Calculated properties

Formula & System & Method & Remark & 0 K thermochemical threshold energy [eV] \\
\hline
dipolar dissociation (DD) channel e⁻ + SnBr$_2$I → I⁻ + [SnBr$_2$]⁺ + e⁻ (gas phase) & - & B2GP-PLYP-D3(BJ)//ωB97X-D3(BJ) & not checked against measurements & 7.44 \\
the gas-phase dissociative electron attachment e⁻ + Nb(NtBu)Br2 → Nb(NtBu)Br + Br⁻ & - & r2SCAN-D4//ωB97X-D3(BJ) & not checked against measurements & 1.04 \\
dissociative ionization of gaseous CH$_3$Cl into CH$_3$ + Cl⁺ + 2 e⁻ by electron impact & - & CCSD(T)//ωB97X-D3(BJ) & - & 16.40 \\
dissociative attachment of a free electron to an isolated LiI molecule to form Li⁻ and I & - & PBE0-D3(BJ)//ωB97X-D3(BJ) & not checked against measurements & 2.91 \\
gas-phase dissociative ionization e⁻ + SH(NEt2) → SH⁺ + NEt2 + 2 e⁻ & - & CCSD(T)//ωB97X-D3(BJ) & not checked against measurements & 12.85 \\
gas-phase ion-pair formation e⁻ + HfEt(NMe2) → HfEt⁺ (rearranged) + NMe2⁻ + e⁻ & - & ωB97M-V//ωB97X-D3(BJ) & not checked against measurements; the spin-orbit correction may lower a closed shell slightly too much; spin-contaminated & 9.73 \\
the gas-phase ion-pair formation e⁻ + MoHF2 → MoHF⁺ + F⁻ + e⁻ & - & ωB97M-V//ωB97X-D3(BJ) & not checked against measurements & 10.48 \\
dissociative electron attachment to gas-phase RuHCl yielding RuCl⁻ + H & - & PBE0-D3(BJ)//ωB97X-D3(BJ) & not checked against measurements; a ground state's spin is unsure & 1.03 \\
electron-induced heterolytic dissociation Ni(CO)$_2$(PF$_3$) → Ni(CO)(PF$_3$)⁻ + CO⁺ in the gas phase & - & B2GP-PLYP-D3(BJ)//ωB97X-D3(BJ) & not checked against measurements; the double hybrid and the other functionals disagree; spin-contaminated & 16.72 \\
gas-phase dissociative electron attachment e⁻ + Ta(NtBu)(NH2)3 → Ta(NtBu)(NH2)2 + NH2⁻ & - & r2SCAN-D4//ωB97X-D3(BJ) & not checked against measurements & 3.74 \\
dipolar dissociation (DD) channel e⁻ + CF$_3$CN → F⁻ + [CF$_2$CN]⁺ + e⁻ (gas phase) & parent molecule: trifluoroacetonitrile & B2GP-PLYP-D3(BJ)//ωB97X-D3(BJ) & not checked against measurements & 11.04 \\
dissociative ionization of gaseous Ni(C$_2$H$_4$)(CO) to Ni(C$_2$H$_4$)⁺ + CO + 2e⁻ by electron impact & - & PBE0-D3(BJ)//ωB97X-D3(BJ) & not checked against measurements & 8.58 \\
the gas-phase dissociative ionization e⁻ + iPrNH2 → (CH3)2CNH2⁺ + H + 2 e⁻ & parent molecule: isopropylamine & CCSD(T)//ωB97X-D3(BJ) & - & 9.14 \\
the gas-phase dissociative electron attachment e⁻ + TaCl4(NEt2) → TaCl3(NEt2) + Cl⁻ & - & r2SCAN-D4//ωB97X-D3(BJ) & not checked against measurements & 0.31 \\
dissociative ionization of gaseous InClBr$_2$ into InBr$_2$ + Cl⁺ + 2 e⁻ by electron impact & - & ωB97M-V//ωB97X-D3(BJ) & not checked against measurements & 16.65 \\
gas-phase dissociative electron attachment e⁻ + Ti(C5Me5)(OMe)2 → Ti(C5Me5)(OMe) + OCH3⁻ & - & PBE0-D3(BJ)//ωB97X-D3(BJ) & not checked against measurements & 2.95 \\
gas-phase dissociative ionization e⁻ + Si(SiMe3)Cl2 → SiCl2⁺ + SiMe3 + 2 e⁻ & - & PBE0-D3(BJ)//ωB97X-D3(BJ) & not checked against measurements & 11.40 \\
dissociative electron attachment to gas-phase RuH$_2$(CO)$_2$ yielding RuH(CO)$_2$⁻ + H & - & PBE0-D3(BJ)//ωB97X-D3(BJ) & not checked against measurements & 1.14 \\
dissociative electron capture by gaseous AsO$_2$I to give AsO$_2$ + I⁻ & - & B2GP-PLYP-D3(BJ)//ωB97X-D3(BJ) & not checked against measurements & -1.35 \\
F-atom loss on electron ionization of gaseous BF(OH) (products: B(OH)⁺ + F + 2 e⁻) & - & B2GP-PLYP-D3(BJ)//ωB97X-D3(BJ) & not checked against measurements & 14.66 \\
gas-phase dissociative electron attachment e⁻ + AsCl2(NEt2) → AsCl2 + NEt2⁻ & - & B2GP-PLYP-D3(BJ)//ωB97X-D3(BJ) & not checked against measurements & 1.92 \\
dipolar dissociation (DD) channel e⁻ + SnClI → I⁻ + [SnCl]⁺ + e⁻ (gas phase) & - & CCSD(T)//ωB97X-D3(BJ) & not checked against measurements & 6.87 \\
dissociative electron attachment to gas-phase SnFCl yielding SnF⁻ + Cl & - & ωB97M-V//ωB97X-D3(BJ) & not checked against measurements & 2.98 \\
dipolar dissociation (DD) channel e⁻ + ClNO → O⁻ + [NCl]⁺ + e⁻ (gas phase) & - & CCSD(T)//ωB97X-D3(BJ) & not checked against measurements & 14.64 \\
gas-phase dissociative ionization e⁻ + Sn(vinyl)3 → Sn(vinyl)2 + C2H3⁺ + 2 e⁻ & - & PBE0-D3(BJ)//ωB97X-D3(BJ) & not checked against measurements & 10.55 \\
F-atom loss on electron ionization of gaseous TiF$_2$(NH$_3$) (products: TiF(NH$_3$)⁺ + F + 2 e⁻) & - & CCSD(T)//ωB97X-D3(BJ) & not checked against measurements & 12.59 \\
gas-phase ion-pair formation e⁻ + Ta(iPr)F4 → Ta(iPr)F3⁺ (rearranged) + F⁻ + e⁻ & - & B2GP-PLYP-D3(BJ)//ωB97X-D3(BJ) & not checked against measurements & 9.38 \\
gas-phase ion-pair formation e⁻ + Si(OMe)2(OEt) → Si(OMe)2⁺ + OEt⁻ + e⁻ & - & ωB97M-V//ωB97X-D3(BJ) & not checked against measurements & 9.63 \\
dissociative electron attachment to gas-phase AuCl(PF$_3$) producing AuCl⁻ and PF$_3$ & - & ωB97M-V//ωB97X-D3(BJ) & not checked against measurements & 0.17 \\
dissociative ionization of gaseous GaCl(AsH$_3$) into Ga(AsH$_3$) + Cl⁺ + 2 e⁻ by electron impact & - & ωB97M-V//ωB97X-D3(BJ) & not checked against measurements & 17.75 \\
gas-phase dissociative ionization e⁻ + nPr → CH3CH2CH⁺ (rearranged) + H + 2 e⁻ & parent molecule: propyl radical & ωB97M-V//ωB97X-D3(BJ) & not checked against measurements & 10.83 \\
gas-phase dissociative ionization e⁻ + V(vinyl)Cl3 → V(vinyl)Cl2⁺ + Cl + 2 e⁻ & - & ωB97M-V//ωB97X-D3(BJ) & not checked against measurements; a ground state's spin is unsure & 11.47 \\